[PET-OMat-S (machine-learned potential)] RuCuAl6 [P-6m2]: lowest optical phonon frequency at Γ (imaginary shown as negative) = 81.56 1/cm
[PBE+D4] Cd2ZnCl6 [P-3m1, No. 164], under uniaxial strain of +3% in the [11-20] direction: electron effective mass m* = 0.37 m_0